Cr2Ta3O12 (space group P2/c) was studied in DFT-r2SCAN, where its magnetic moment equals 0.18 μB per atom.
Within band alignment in G0W0 (on r2SCAN's bands), the (11-20) surface of AlSiCN (space group P3m1) is found to have an ionisation energy by G0W0 of 6.78 eV and an electron affinity by G0W0 of 1.86 eV.
The (010) surface of K2W2O7 (space group P21/c) was studied in DFT-r2SCAN, where its ionization energy equals 5.86 eV.
Pm2SeO6 (space group P21/c, #14) was studied in DFT-HSE06 (remark: 4f levels left out), where its calculated least direct gap equals 5.04 eV and its calculated band gap with spin-orbit coupling equals 4.82 eV.
Within DFT-HSE06, Li2Zn3Ge6O16 (space group P21, #4) is found to have a calculated band gap of 4.77 eV.
Within DFT-r2SCAN, GdV2O4 (space group Pnma) is found to have a volume of 10.9 Å³ per atom.
Y16BiMo15O48 (space group P-1, #2) was studied in r2SCAN+U, where its bulk modulus equals 181 GPa.
HgInAsTe (space group R3m) was studied in r2SCAN+rVV10, where its magnetic moment equals 0.00 μB per atom.
The (211) surface plane of Ti2VPt5 (space group Ibam, #72) was studied in DFT-r2SCAN, where its work function equals 4.48 eV.
Ca2Pd2Ag (space group Immm, #71) was studied in RPBE, where its adsorption energy of N by RPBE equals 0.99 eV.
half-Heusler LiCdP (space group F-43m) was studied in DFT-r2SCAN, where its magnetic moment equals 0.00 μB per atom.
AgCr(SO4)2 (space group C2/m, #12) was studied in DFT-r2SCAN, where its density equals 3.91 g/cm³, its energy above competing phases equals -2 meV/atom and its cohesive energy equals 4.43 eV/atom.
The (211) surface of CsCl-type LaAg (space group Pm-3m) was studied in DFT-r2SCAN, where its work function equals 2.84 eV.
The (100) surface plane of Ba4Bi3 (space group I-43d, #220) was studied in DFT-r2SCAN, where its adsorption energy of H by r2SCAN equals 0.188 eV, its adsorption energy of CO by r2SCAN equals -0.72 eV and its adsorption energy of H less that of CO by r2SCAN equals 0.91 eV.
Within DFT-r2SCAN, Fe2Co5Ni5 (space group P4/mmm, #123) is found to have a density of 8.95 g/cm³, an energy above competing phases of 25 meV/atom, a cohesive energy of 4.75 eV/atom and a states at Fermi level of 0.64 per eV per atom.
Within r2SCANh, SrMg12Zn23O36 (space group Cm, #8) is found to have a volume of 11.9 Å³ per atom.
Within r2SCAN+rVV10, K3Bi2I6Br3 (space group P-3m1, #164) is found to have a volume of 43.2 Å³ per atom.
The (310) surface plane of La2ScSi2 (space group P4/mbm, #127) was studied in r2SCAN+rVV10, where its work function equals 3.23 eV.
The (130) surface plane of Zr4AlN2 (space group Cmcm, #63) was studied in RPBE, where its adsorption energy of O by RPBE equals -2.648 eV.
ZnInAsSe (space group R3m, #160) was studied in DFT-r2SCAN, where its electronic permittivity by r2SCAN equals 9.00.
Within r2SCAN+U, NiWO4 (space group P2/c) is found to have a formation energy of -1.94 eV per atom. As measured, NiWO4 (P2/c) has a formation enthalpy of -1128.8 kJ/mol (monoclinic, 298 K).
The (11-20) surface plane of K4SrI6 (space group R-3c, #167) was studied in r2SCAN+rVV10, where its surface energy equals 0.16 J/m².
Within r2SCAN+U, BiZn15V16O48 (space group P1, #1) is found to have a volume of 10.9 Å³ per atom.
Bi8CuSi7O28 (space group P1, #1) was studied in DFT-r2SCAN, where its bulk modulus equals 71 GPa.